First-principles data

compound & symmetry & functional & result \\
\hline
Mg2CdZnTe4 & P3m1 & PBE & lattice constant a 4.556 Å; lattice constant c 15.00 Å \\
TiSiN$_{2}$O & No. 9 & PBEsol & bulk modulus 108 GPa \\